DFT-r2SCAN predicts that Ga2Zn4La (space group Cmmm, no. 65) (10 GPa) has a density of electronic states g(E) within roughly 0.2 eV on either side of the Fermi level of 0.268 states/eV per atom.
SevenNet-0 (machine-learned potential) predicts that UKF6 (space group R-3, no. 148) has a compression modulus of 14 GPa.
DFT (LDA) predicts that C8H7BrO2 (space group P-1, no. 2) (6 GPa) has a theoretical minimum direct energy gap of 1.895 eV.
PET-OMat-S (machine-learned potential) predicts that InAu5 (space group P4/mmm, no. 123) has a compression modulus of 108 GPa.
DFT-PBEsol predicts that Rh2CoAs (space group I4/mmm) has a wavenumber of the lowest-lying optical phonon at the Brillouin zone centre (negative if imaginary) of 87.74 1/cm.
PET-OMat-S (machine-learned potential) predicts that TiRuRhAl (space group F-43m) has a compression modulus of 202 GPa.
DFT-r2SCAN predicts that PbCs2O2 (space group P-1, no. 2) has a V/N of 29 A^3/atom.
LAK predicts that Cs2PdCdBr6 (space group I4/mmm) has a reflectance (589 nm) of 18.01 %, a refractive index n (λ = 589 nm) of 2.456, a k at 589 nm of 0.195, a refractive index n (λ = 193 nm) of 2.206 and a k at 193 nm of 0.463.
MACE-MPA-0 (machine-learned potential) predicts that GaMgSiN3 (space group Cc, no. 9) (remark: without LO-TO splitting) has an ω_max(Γ) of 835 1/cm.
DFT-HSE06 predicts that SnPtO4 (space group Cmmm) (+1.5% biaxial strain in the (100) plane, other dimensions held) has a theoretical minimum direct energy gap of 1.335 eV, a strain-induced change in total energy of 9.996 meV/atom and a direction-averaged in-plane stress σip (positive for tension) of 9.006 GPa.
HSEsol gives CoZnKH6 (space group P312, no. 149) a conduction-band effective mass of 1.28 m_e.
optB88-vdW predicts that NiZr3Ge2Si2 (space group Pmm2, no. 25) has a density of electronic states g(E) within roughly 0.2 eV on either side of the Fermi level of 0.393 states/eV per atom.